Computed values

When an isolated sheet of CdCl2 (cadmium(II) chloride) (+2% uniaxial strain in its plane, at right angles to a shortest lattice vector) is calculated with hybrid DFT (HSE06), the CBM depth below vacuum is 3.59 eV.

We ran DFT (r2SCAN) on an isolated sheet of PbS (lead sulphide) and found that its CBM depth below vacuum is 2.52 eV.

When an isolated sheet of Ga4N3Cl3 (+1% uniaxial strain along a shortest lattice vector) is calculated with HSE06@PBE (remark: doubtful), the CBM depth below vacuum is 3.86 eV.

We ran HSEsol on an isolated sheet of ZnCl2 (zinc dichloride) (on the lattice of NiCl2) and found that its CBM depth below vacuum is 2.37 eV.

We ran DFT (r2SCAN) on an isolated sheet of MgY2H8 and found that its CBM depth below vacuum is 3.88 eV.

We ran DFT (PBE) on a sheet of SnSb2Te4 and found that its CBM depth below vacuum is 3.60 eV.

We ran DFT (PBE) on an isolated sheet of CuI (cuprous iodide) and found that its CBM depth below vacuum is 2.71 eV.

When an isolated sheet of MoSeTe (+1.2% biaxial strain in its plane) is calculated with DFT (PBE), the CBM depth below vacuum is 4.03 eV.

When a sheet of BaSnO2 (on the lattice of PbSnO2) is calculated with DFT (PBEsol) (remark: doubtful), the CBM depth below vacuum is 3.41 eV.

We ran HSE06@PBE on an isolated sheet of TlBr (thallous bromide) (+1.6% biaxial strain in its plane) and found that its CBM depth below vacuum is 2.34 eV.

When an isolated sheet of WSeTe is calculated with DFT (PBEsol) (remark: doubtful), the CBM depth below vacuum is 3.87 eV.

When an isolated sheet of PbSe (lead(II) selenide) (+1% uniaxial strain in its plane, at right angles to a shortest lattice vector, other dimensions held) is calculated with DFT (PBEsol), the CBM depth below vacuum is 3.35 eV.

We ran DFT (r2SCAN) on an isolated sheet of SnPtS4 and found that its CBM depth below vacuum is 4.93 eV.

We ran DFT (PBE) on an isolated sheet of LaScGeI2 (remark: doubtful) and found that its CBM depth below vacuum is 4.56 eV.

We ran DFT (PBEsol) on an isolated sheet of Al2NCl and found that its CBM depth below vacuum is 2.99 eV.

We ran DFT (PBE) on a sheet of WSSe (+1% biaxial strain in its plane) (remark: doubtful) and found that its CBM depth below vacuum is 4.26 eV.

We ran DFT (PBEsol) on an isolated sheet of LuCl3 (lutetium(III) chloride) and found that its CBM depth below vacuum is 2.94 eV.

We ran DFT (PBEsol) on an isolated sheet of CuInS2 (copper indium disulfide) and found that its CBM depth below vacuum is 4.63 eV.

We ran PW91 on a sheet of In2GaSe2S (+1.5% uniaxial strain along a shortest lattice vector) and found that its CBM depth below vacuum is 4.50 eV.

When an isolated sheet of Bi2InSbS6 is calculated with DFT (r2SCAN) (remark: doubtful), the CBM depth below vacuum is 4.72 eV.

We ran PBE0@PBE on a sheet of InGaSeTe (-1.2% biaxial strain in its plane) (remark: doubtful) and found that its CBM depth below vacuum is 3.68 eV.

We ran RPBE+D3 on an isolated sheet of AlBN2 and found that its CBM depth below vacuum is 1.90 eV.

When an isolated sheet of InCl (indium monochloride) is calculated with HSE06@PBE, the CBM depth below vacuum is 2.23 eV.

When an isolated sheet of WTe2 (tungsten telluride) (+3% uniaxial strain along a shortest lattice vector) is calculated with DFT (PBEsol), the CBM depth below vacuum is 3.74 eV.

When an isolated sheet of ordered In0.5Ga0.5Se is calculated with PBE+D3, the CBM depth below vacuum is 4.28 eV.

When a sheet of Sb2Se2Te (+1.6% biaxial strain in its plane) is calculated with DFT (LDA) (remark: doubtful), the CBM depth below vacuum is 5.21 eV.

When a sheet of GeBiGaSe4 is calculated with DFT (r2SCAN), the CBM depth below vacuum is 4.81 eV.

When an isolated sheet of InTe (indium(II) telluride) is calculated with DFT (PBEsol), the CBM depth below vacuum is 3.84 eV.

We ran HSE06@PBE on an isolated sheet of Mo3S5Te (+1% biaxial strain in its plane) (remark: doubtful) and found that its CBM depth below vacuum is 3.31 eV.

When an isolated sheet of SnSe2 (tin(IV) selenide) is calculated with DFT (PBE), the CBM depth below vacuum is 5.26 eV.

When an isolated sheet of HAlO2 (+1.2% uniaxial strain in its plane, at right angles to a shortest lattice vector) is calculated with DFT (PBE), the CBM depth below vacuum is 1.45 eV.

When a sheet of SnS is calculated with HSE06@PBE, the CBM depth below vacuum is 2.89 eV.